Cs3PdF5 (P4/mbm): calculated and measured properties

Lattice constant c. Experiment gives 6.688 Å (tetragonal, single crystal). Calculations give 6.657 Å with r²SCAN.

Lattice constant a. In the lab it is 7.848 Å (tetragonal, single crystal). Calculations give 7.864 Å with r²SCAN.